Relaxed structures from a DFT study of an α-In2Se3-type monolayer of In2SeTe2 (Se-In-Te-In-Te from the bottom)

They can include metastable forms, forms that only their symmetry keeps from distorting, and reference structures, such as a clean host or a free molecule. Many lattices were held, and may come from another functional.

A free-standing sheet (2 In, 1 Se and 2 Te atoms), relaxed in r2SCAN+rVV10 with the lattice free:
5
Lattice="3.6508 -2.1078 0 3.6508 2.1078 0 0 0 22" pbc="T T F"
Se 0 0 7.393
In 2.434 0 8.545
Te 2.434 0 11.266
In 4.868 0 13.097
Te 0 0 14.607

A free-standing sheet (2 In, 1 Se and 2 Te atoms), relaxed in r2SCAN+rVV10:
5
Lattice="3.6508 -2.1078 0 3.6508 2.1078 0 0 0 22" pbc="T T F"
Se 5.841 0 7.719
In 0.974 0 8.937
Te 3.407 0 10.95
In 5.841 0 12.947
Te 0.974 0 14.447

A free-standing sheet (2 In, 1 Se and 2 Te atoms), relaxed in r2SCAN+rVV10:
5
Lattice="3.6508 -2.1078 0 3.6508 2.1078 0 0 0 22" pbc="T T F"
Se 5.35 0.832 7.396
In 4.132 -1.277 8.645
Te 2.917 0.836 10.485
In 2.928 0.859 13.196
Te 5.361 0.858 14.616

A free-standing sheet (2 In, 1 Se and 2 Te atoms), relaxed in r2SCAN+rVV10:
5
Lattice="3.6508 -2.1078 0 3.6508 2.1078 0 0 0 22" pbc="T T F"
Se 6.021 0 7.646
In 1.116 0 8.842
Te 2.969 0 10.981
In 5.929 0 13.017
Te 1.003 0 14.515

A free-standing sheet (2 In, 1 Se and 2 Te atoms), relaxed in r2SCAN+rVV10:
5
Lattice="3.6508 -2.1078 0 3.6508 2.1078 0 0 0 22" pbc="T T F"
Se 2.921 0 7.397
In 5.355 0 8.544
Te 5.355 0 11.265
In 2.921 0 13.096
Te 0.487 0 14.605

A free-standing sheet (2 In, 1 Se and 2 Te atoms), relaxed in r2SCAN+rVV10 with the lattice free:
5
Lattice="3.5632 -2.0572 0 3.5632 2.0572 0 0 0 22" pbc="T T F"
Se 5.701 0 7.642
In 0.95 0 8.905
Te 3.326 0 10.968
In 5.701 0 12.943
Te 0.95 0 14.543

A free-standing sheet (2 In, 1 Se and 2 Te atoms), relaxed in r2SCAN+rVV10 with the lattice free:
5
Lattice="3.6435 -2.1231 0 3.5947 2.038 0 0 0 22" pbc="T T F"
Se 5.877 -0.135 7.629
In 1.035 -0.152 8.861
Te 3.001 0.154 10.96
In 5.924 -0.036 13.019
Te 1.052 -0.03 14.531

A free-standing sheet (2 In, 1 Se and 2 Te atoms), relaxed in r2SCAN+rVV10 with the lattice free:
5
Lattice="3.5946 -2.0392 0 3.6442 2.1221 0 0 0 22" pbc="T T F"
Se 5.881 0.133 7.629
In 1.038 0.151 8.86
Te 2.998 -0.153 10.961
In 5.924 0.034 13.019
Te 1.05 0.028 14.531

A free-standing sheet (2 In, 1 Se and 2 Te atoms), relaxed in r2SCAN+rVV10 with the lattice free:
5
Lattice="3.624 -2.0774 0 3.624 2.0774 0 0 0 22" pbc="T T F"
Se 5.929 0 7.627
In 1.062 0 8.851
Te 2.97 0 10.965
In 5.922 0 13.02
Te 1.03 0 14.536

A free-standing sheet (2 In, 1 Se and 2 Te atoms), relaxed in r2SCAN+rVV10 with the lattice free:
5
Lattice="3.6547 -2.1101 0 3.6547 2.1101 0 0 0 22" pbc="T T F"
Se 2.924 0 7.4
In 5.36 0 8.544
Te 5.36 0 11.266
In 2.924 0 13.095
Te 0.487 0 14.602

A free-standing sheet (2 In, 1 Se and 2 Te atoms), relaxed in r2SCAN+rVV10 with the lattice free:
5
Lattice="3.6529 -2.109 0 3.6529 2.109 0 0 0 22" pbc="T T F"
Se 5.358 0.844 7.549
In 4.14 -1.265 8.797
Te 2.922 0.844 10.636
In 2.922 0.844 13.347
Te 5.358 0.844 14.765

A free-standing sheet (2 In, 1 Se and 2 Te atoms), relaxed in r2SCAN+rVV10 while held at one point of the path of reversal:
5
Lattice="3.6508 -2.1078 0 3.6508 2.1078 0 0 0 22" pbc="T T F"
Se 5.841 0 7.722
In 0.974 0 8.945
Te 3.407 0 10.931
In 5.841 0 12.954
Te 0.974 0 14.448

A free-standing sheet (2 In, 1 Se and 2 Te atoms), relaxed in r2SCAN+rVV10 while held at one point of the path of reversal:
5
Lattice="3.6508 -2.1078 0 3.6508 2.1078 0 0 0 22" pbc="T T F"
Se 5.943 0.018 7.659
In 1.044 0.004 8.861
Te 2.983 0.043 10.957
In 5.997 -0.023 13.014
Te 1.07 -0.041 14.51

A free-standing sheet (2 In, 1 Se and 2 Te atoms), relaxed in r2SCAN+rVV10 while held at one point of the path of reversal:
5
Lattice="3.6508 -2.1078 0 3.6508 2.1078 0 0 0 22" pbc="T T F"
Se 5.939 -0.003 7.58
In 1.044 -0.043 8.786
Te 2.995 0.109 10.877
In 5.99 -0.016 12.937
Te 1.068 -0.047 14.431

A free-standing sheet (2 In, 1 Se and 2 Te atoms), relaxed in r2SCAN with the lattice free:
5
Lattice="3.6732 -2.1207 0 3.6732 2.1207 0 0 0 22" pbc="T T F"
Se 0 0 7.494
In 2.449 0 8.634
Te 2.449 0 11.362
In 4.898 0 13.194
Te 0 0 14.696

A free-standing sheet (2 In, 1 Se and 2 Te atoms), relaxed in r2SCAN:
5
Lattice="3.6732 -2.1207 0 3.6732 2.1207 0 0 0 22" pbc="T T F"
Se 5.877 0 7.724
In 0.98 0 8.931
Te 3.428 0 10.949
In 5.877 0 12.954
Te 0.98 0 14.443

A free-standing sheet (2 In, 1 Se and 2 Te atoms), relaxed in r2SCAN:
5
Lattice="3.6732 -2.1207 0 3.6732 2.1207 0 0 0 22" pbc="T T F"
Se 3.675 2.119 7.405
In 2.451 -0.001 8.546
Te 2.448 0 11.273
In 4.896 0.001 13.105
Te 3.671 -2.119 14.607

A free-standing sheet (2 In, 1 Se and 2 Te atoms), relaxed in r2SCAN:
5
Lattice="3.6732 -2.1207 0 3.6732 2.1207 0 0 0 22" pbc="T T F"
Se 5.387 0.845 7.403
In 4.161 -1.276 8.643
Te 2.937 0.846 10.483
In 2.941 0.853 13.2
Te 5.389 0.852 14.61

A free-standing sheet (2 In, 1 Se and 2 Te atoms), relaxed in r2SCAN:
5
Lattice="3.6732 -2.1207 0 3.6732 2.1207 0 0 0 22" pbc="T T F"
Se 6.201 0 7.606
In 1.258 0 8.778
Te 2.912 0 11.028
In 5.866 0 13.048
Te 0.904 0 14.54

A free-standing sheet (2 In, 1 Se and 2 Te atoms), relaxed in r2SCAN:
5
Lattice="3.6732 -2.1207 0 3.6732 2.1207 0 0 0 22" pbc="T T F"
Se 2.939 0 7.403
In 5.387 0 8.539
Te 5.387 0 11.267
In 2.939 0 13.098
Te 0.49 0 14.599

A free-standing sheet (2 In, 1 Se and 2 Te atoms), relaxed in r2SCAN with the lattice free:
5
Lattice="3.5819 -2.068 0 3.5819 2.068 0 0 0 22" pbc="T T F"
Se 5.731 0 7.644
In 0.955 0 8.897
Te 3.343 0 10.968
In 5.731 0 12.951
Te 0.955 0 14.54

A free-standing sheet (2 In, 1 Se and 2 Te atoms), relaxed in r2SCAN with the lattice free:
5
Lattice="3.6694 -2.1358 0 3.6182 2.0464 0 0 0 22" pbc="T T F"
Se 5.934 -0.138 7.625
In 1.054 -0.157 8.846
Te 2.988 0.153 10.962
In 5.971 -0.037 13.032
Te 1.057 -0.03 14.534

A free-standing sheet (2 In, 1 Se and 2 Te atoms), relaxed in r2SCAN with the lattice free:
5
Lattice="3.6175 -2.0474 0 3.6696 2.135 0 0 0 22" pbc="T T F"
Se 5.937 0.137 7.625
In 1.057 0.158 8.846
Te 2.988 -0.153 10.963
In 5.967 0.035 13.032
Te 1.054 0.028 14.534

A free-standing sheet (2 In, 1 Se and 2 Te atoms), relaxed in r2SCAN with the lattice free:
5
Lattice="3.6481 -2.0916 0 3.6481 2.0916 0 0 0 22" pbc="T T F"
Se 6.041 0 7.612
In 1.135 0 8.817
Te 2.942 0 10.987
In 5.918 0 13.039
Te 0.988 0 14.545

A free-standing sheet (2 In, 1 Se and 2 Te atoms), relaxed in r2SCAN with the lattice free:
5
Lattice="3.6768 -2.1228 0 3.6768 2.1228 0 0 0 22" pbc="T T F"
Se 2.941 0 7.406
In 5.393 0 8.539
Te 5.393 0 11.267
In 2.941 0 13.097
Te 0.49 0 14.596

A free-standing sheet (2 In, 1 Se and 2 Te atoms), relaxed in r2SCAN with the lattice free:
5
Lattice="3.6752 -2.1219 0 3.6752 2.1219 0 0 0 22" pbc="T T F"
Se 5.39 0.849 7.555
In 4.165 -1.273 8.795
Te 2.94 0.849 10.634
In 2.94 0.849 13.351
Te 5.39 0.849 14.759

A free-standing sheet (2 In, 1 Se and 2 Te atoms), relaxed in r2SCAN while held at one point of the path of reversal:
5
Lattice="3.6732 -2.1207 0 3.6732 2.1207 0 0 0 22" pbc="T T F"
Se 5.877 0 7.726
In 0.98 0 8.938
Te 3.428 0 10.931
In 5.877 0 12.96
Te 0.98 0 14.444

A free-standing sheet (2 In, 1 Se and 2 Te atoms), relaxed in r2SCAN while held at one point of the path of reversal:
5
Lattice="3.6732 -2.1207 0 3.6732 2.1207 0 0 0 22" pbc="T T F"
Se 5.998 0.023 7.573
In 1.068 -0.016 8.766
Te 2.981 0.108 10.881
In 6.026 -0.039 12.954
Te 1.069 -0.077 14.438

A free-standing sheet (2 In, 1 Se and 2 Te atoms), relaxed in r2SCAN while held at one point of the path of reversal:
5
Lattice="3.6732 -2.1207 0 3.6732 2.1207 0 0 0 22" pbc="T T F"
Se 5.998 0.036 7.574
In 1.067 0.02 8.764
Te 2.971 0.051 10.883
In 6.034 -0.041 12.952
Te 1.073 -0.066 14.439

A free-standing sheet (2 In, 1 Se and 2 Te atoms), relaxed in PBEsol with the lattice free:
5
Lattice="3.6358 -2.0992 0 3.6358 2.0992 0 0 0 22" pbc="T T F"
Se 0 0 7.491
In 2.424 0 8.644
Te 2.424 0 11.374
In 4.848 0 13.176
Te 0 0 14.694

A free-standing sheet (2 In, 1 Se and 2 Te atoms), relaxed in PBEsol:
5
Lattice="3.6358 -2.0992 0 3.6358 2.0992 0 0 0 22" pbc="T T F"
Se 5.817 0 7.726
In 0.97 0 8.948
Te 3.393 0 10.966
In 5.817 0 12.907
Te 0.97 0 14.453

A free-standing sheet (2 In, 1 Se and 2 Te atoms), relaxed in PBEsol:
5
Lattice="3.6358 -2.0992 0 3.6358 2.0992 0 0 0 22" pbc="T T F"
Se 0.002 -0.001 7.405
In 2.426 -0.001 8.558
Te 2.423 0 11.288
In 4.846 0 13.09
Te 3.634 -2.098 14.607

A free-standing sheet (2 In, 1 Se and 2 Te atoms), relaxed in PBEsol:
5
Lattice="3.6358 -2.0992 0 3.6358 2.0992 0 0 0 22" pbc="T T F"
Se 5.329 0.831 7.404
In 4.116 -1.27 8.66
Te 2.906 0.834 10.47
In 2.915 0.853 13.183
Te 5.338 0.852 14.608

A free-standing sheet (2 In, 1 Se and 2 Te atoms), relaxed in PBEsol:
5
Lattice="3.6358 -2.0992 0 3.6358 2.0992 0 0 0 22" pbc="T T F"
Se 5.936 0 7.685
In 1.057 0 8.894
Te 3.015 0 10.964
In 5.928 0 12.979
Te 1.03 0 14.477

A free-standing sheet (2 In, 1 Se and 2 Te atoms), relaxed in PBEsol:
5
Lattice="3.6358 -2.0992 0 3.6358 2.0992 0 0 0 22" pbc="T T F"
Se 2.909 0 7.403
In 5.333 0 8.551
Te 5.333 0 11.282
In 2.909 0 13.083
Te 0.485 0 14.599

A free-standing sheet (2 In, 1 Se and 2 Te atoms), relaxed in PBEsol with the lattice free:
5
Lattice="3.5428 -2.0454 0 3.5428 2.0454 0 0 0 22" pbc="T T F"
Se 5.669 0 7.651
In 0.945 0 8.924
Te 3.307 0 10.968
In 5.669 0 12.927
Te 0.945 0 14.53

A free-standing sheet (2 In, 1 Se and 2 Te atoms), relaxed in PBEsol with the lattice free:
5
Lattice="3.6125 -2.1103 0 3.5677 2.0319 0 0 0 22" pbc="T T F"
Se 5.827 -0.122 7.65
In 1.029 -0.133 8.893
Te 3.033 0.148 10.965
In 5.842 -0.041 12.986
Te 1.023 -0.034 14.507

A free-standing sheet (2 In, 1 Se and 2 Te atoms), relaxed in PBEsol with the lattice free:
5
Lattice="3.5668 -2.033 0 3.6143 2.11 0 0 0 22" pbc="T T F"
Se 5.83 0.123 7.649
In 1.031 0.135 8.892
Te 3.03 -0.15 10.966
In 5.842 0.038 12.986
Te 1.023 0.034 14.507

A free-standing sheet (2 In, 1 Se and 2 Te atoms), relaxed in PBEsol with the lattice free:
5
Lattice="3.5973 -2.0664 0 3.5973 2.0664 0 0 0 22" pbc="T T F"
Se 5.853 0 7.653
In 1.026 0 8.893
Te 3.003 0 10.958
In 5.875 0 12.986
Te 1.03 0 14.509

A free-standing sheet (2 In, 1 Se and 2 Te atoms), relaxed in PBEsol with the lattice free:
5
Lattice="3.6411 -2.1022 0 3.6411 2.1022 0 0 0 22" pbc="T T F"
Se 2.913 0 7.407
In 5.34 0 8.552
Te 5.34 0 11.282
In 2.913 0 13.081
Te 0.485 0 14.595

A free-standing sheet (2 In, 1 Se and 2 Te atoms), relaxed in PBEsol with the lattice free:
5
Lattice="3.6397 -2.1014 0 3.6397 2.1014 0 0 0 22" pbc="T T F"
Se 5.338 0.841 7.558
In 4.125 -1.261 8.812
Te 2.912 0.841 10.621
In 2.912 0.841 13.334
Te 5.338 0.841 14.757

A free-standing sheet (2 In, 1 Se and 2 Te atoms), relaxed in PBEsol while held at one point of the path of reversal:
5
Lattice="3.6358 -2.0992 0 3.6358 2.0992 0 0 0 22" pbc="T T F"
Se 5.817 0 7.729
In 0.97 0 8.961
Te 3.393 0 10.928
In 5.817 0 12.927
Te 0.97 0 14.455

A free-standing sheet (2 In, 1 Se and 2 Te atoms), relaxed in PBEsol while held at one point of the path of reversal:
5
Lattice="3.6358 -2.0992 0 3.6358 2.0992 0 0 0 22" pbc="T T F"
Se 5.9 0.003 7.613
In 1.024 -0.009 8.824
Te 3.019 0.035 10.877
In 5.962 -0.008 12.903
Te 1.063 -0.02 14.4

A free-standing sheet (2 In, 1 Se and 2 Te atoms), relaxed in PBEsol while held at one point of the path of reversal:
5
Lattice="3.6358 -2.0992 0 3.6358 2.0992 0 0 0 22" pbc="T T F"
Se 5.804 -0.131 7.597
In 0.996 -0.119 8.808
Te 3.522 0.36 10.881
In 5.731 -0.074 12.894
Te 0.914 -0.035 14.392

A free-standing sheet (2 In, 1 Se and 2 Te atoms), relaxed in LDA with the lattice free:
5
Lattice="3.6005 -2.0787 0 3.6005 2.0787 0 0 0 22" pbc="T T F"
Se 0 0 7.516
In 2.4 0 8.66
Te 2.4 0 11.37
In 4.801 0 13.161
Te 0 0 14.673

A free-standing sheet (2 In, 1 Se and 2 Te atoms), relaxed in LDA:
5
Lattice="3.6005 -2.0787 0 3.6005 2.0787 0 0 0 22" pbc="T T F"
Se 5.761 0 7.749
In 0.96 0 8.965
Te 3.36 0 10.965
In 5.761 0 12.89
Te 0.96 0 14.431

A free-standing sheet (2 In, 1 Se and 2 Te atoms), relaxed in LDA:
5
Lattice="3.6005 -2.0787 0 3.6005 2.0787 0 0 0 22" pbc="T T F"
Se 0.003 0 7.427
In 2.404 0 8.572
Te 2.399 -0.001 11.281
In 4.798 -0.001 13.073
Te 7.198 0.001 14.585

A free-standing sheet (2 In, 1 Se and 2 Te atoms), relaxed in LDA:
5
Lattice="3.6005 -2.0787 0 3.6005 2.0787 0 0 0 22" pbc="T T F"
Se 5.28 0.828 7.427
In 4.079 -1.252 8.677
Te 2.879 0.829 10.476
In 2.883 0.837 13.169
Te 5.282 0.837 14.585

A free-standing sheet (2 In, 1 Se and 2 Te atoms), relaxed in LDA:
5
Lattice="3.6005 -2.0787 0 3.6005 2.0787 0 0 0 22" pbc="T T F"
Se 5.86 0 7.715
In 1.032 0 8.92
Te 3.007 0 10.959
In 5.876 0 12.957
Te 1.027 0 14.449

A free-standing sheet (2 In, 1 Se and 2 Te atoms), relaxed in LDA:
5
Lattice="3.6005 -2.0787 0 3.6005 2.0787 0 0 0 22" pbc="T T F"
Se 2.88 0 7.425
In 5.281 0 8.566
Te 5.281 0 11.275
In 2.88 0 13.066
Te 0.48 0 14.577

A free-standing sheet (2 In, 1 Se and 2 Te atoms), relaxed in LDA with the lattice free:
5
Lattice="3.5132 -2.0283 0 3.5132 2.0283 0 0 0 22" pbc="T T F"
Se 5.621 0 7.677
In 0.937 0 8.942
Te 3.279 0 10.967
In 5.621 0 12.91
Te 0.937 0 14.504

A free-standing sheet (2 In, 1 Se and 2 Te atoms), relaxed in LDA with the lattice free:
5
Lattice="3.5684 -2.0693 0 3.5369 2.0143 0 0 0 22" pbc="T T F"
Se 5.742 -0.099 7.676
In 1.004 -0.11 8.92
Te 3.072 0.15 10.962
In 5.762 -0.033 12.952
Te 0.999 -0.037 14.489

A free-standing sheet (2 In, 1 Se and 2 Te atoms), relaxed in LDA with the lattice free:
5
Lattice="3.5364 -2.0149 0 3.5697 2.0687 0 0 0 22" pbc="T T F"
Se 5.741 0.099 7.675
In 1.003 0.112 8.92
Te 3.072 -0.153 10.962
In 5.765 0.031 12.953
Te 1 0.037 14.49

A free-standing sheet (2 In, 1 Se and 2 Te atoms), relaxed in LDA with the lattice free:
5
Lattice="3.5467 -2.0377 0 3.5467 2.0377 0 0 0 22" pbc="T T F"
Se 5.757 0 7.674
In 1.011 0 8.92
Te 3.045 0 10.966
In 5.754 0 12.945
Te 0.983 0 14.495

A free-standing sheet (2 In, 1 Se and 2 Te atoms), relaxed in LDA with the lattice free:
5
Lattice="3.606 -2.0819 0 3.606 2.0819 0 0 0 22" pbc="T T F"
Se 2.885 0 7.43
In 5.289 0 8.566
Te 5.289 0 11.276
In 2.885 0 13.064
Te 0.481 0 14.572

A free-standing sheet (2 In, 1 Se and 2 Te atoms), relaxed in LDA with the lattice free:
5
Lattice="3.605 -2.0814 0 3.605 2.0814 0 0 0 22" pbc="T T F"
Se 5.287 0.833 7.582
In 4.086 -1.249 8.83
Te 2.884 0.833 10.627
In 2.884 0.833 13.32
Te 5.287 0.833 14.733

A free-standing sheet (2 In, 1 Se and 2 Te atoms), relaxed in LDA while held at one point of the path of reversal:
5
Lattice="3.6005 -2.0787 0 3.6005 2.0787 0 0 0 22" pbc="T T F"
Se 5.761 0 7.752
In 0.96 0 8.979
Te 3.36 0 10.926
In 5.761 0 12.91
Te 0.96 0 14.433

A free-standing sheet (2 In, 1 Se and 2 Te atoms), relaxed in LDA while held at one point of the path of reversal:
5
Lattice="3.6005 -2.0787 0 3.6005 2.0787 0 0 0 22" pbc="T T F"
Se 5.837 0.002 7.641
In 1.01 -0.009 8.847
Te 3.009 0.032 10.876
In 5.897 -0.007 12.881
Te 1.049 -0.017 14.373

A free-standing sheet (2 In, 1 Se and 2 Te atoms), relaxed in LDA while held at one point of the path of reversal:
5
Lattice="3.6005 -2.0787 0 3.6005 2.0787 0 0 0 22" pbc="T T F"
Se 5.753 -0.116 7.626
In 0.989 -0.107 8.832
Te 3.475 0.339 10.878
In 5.678 -0.075 12.871
Te 0.907 -0.04 14.364

A free-standing sheet (2 In, 1 Se and 2 Te atoms), loosely relaxed in r2SCAN+rVV10:
5
Lattice="3.6508 -2.1078 0 3.6508 2.1078 0 0 0 22" pbc="T T F"
Se 3.646 -2.076 7.385
In 2.428 0.03 8.537
Te 2.454 0.077 11.257
In 4.898 0.095 13.088
Te 3.68 -2.014 14.598

A free-standing sheet (4 In, 2 Se and 4 Te atoms), loosely relaxed in r2SCAN+rVV10:
10
Lattice="3.6508 -2.1078 0 7.3017 4.2156 0 0 0 22" pbc="T T F"
Se 6.025 0.111 7.489
Se 9.672 2.094 7.627
In 1.188 0.055 8.655
In 4.716 2.007 8.86
Te 3.065 0.248 10.8
Te 6.692 2.322 10.956
In 6.001 0.073 12.87
In 9.57 2.006 13.051
Te 1.103 -0.012 14.362
Te 4.646 2.009 14.511
